Simulation summary

Within r²SCAN with hybrid band edges, the calcium zirconate–gallium nitride interface (remark: a learned potential made the glass) is found to have a hole barrier of 1.033 eV.